Calculated properties

crystal	case	method	remark	binding energy (positive if bound) relative to 2 separate atoms of interstitial F 3.4 Å into the monoclinic HfO2 (Fermi level at the CBM of monoclinic HfO2) [eV]
oxygen vacancy with 2 incorporated fluorine atoms near the interface of monoclinic HfO2(001) on amorphous SiO2	located in the monoclinic-phase HfO2, 0.8 Å off interface #2	HSE06	one site in one model; not checked against measurements	2.40